[ωB97M-V//ωB97X-D3(BJ)] gaseous WBr3Cl2: ground-state spin multiplicity = 2
[ωB97M-V//ωB97X-D3(BJ)] gaseous Re(C2H5)F5: ground-state spin multiplicity = 2
[ωB97M-V//ωB97X-D3(BJ)] gaseous Mn(SiH3)(CO)4⁻, anion of: tetracarbonyl(silyl)manganese: ground-state spin multiplicity = 2
[ωB97M-V//ωB97X-D3(BJ)] gaseous Fe(OAc)3⁻, anion of: tris(acetato)iron: ground-state spin multiplicity = 5
[ωB97M-V//ωB97X-D3(BJ)] gaseous Mo(CH3N(CH3)NH)Br3: ground-state spin multiplicity = 3
[ωB97M-V//ωB97X-D3(BJ)] gaseous W(NH2)4Cl: ground-state spin multiplicity = 2
[ωB97M-V//ωB97X-D3(BJ)] gaseous Co(acac)(OOH), acac: acetylacetonate: ground-state spin multiplicity = 4
[ωB97M-V//ωB97X-D3(BJ)] gaseous WClI4: ground-state spin multiplicity = 2
[ωB97M-V//ωB97X-D3(BJ)] gaseous MnCp(C2Me2)(CO)⁻, anion of: (2-butyne)(carbonyl)(cyclopentadienyl)manganese (remark: a ground state's spin is unsure; spin-contaminated): ground-state spin multiplicity = 4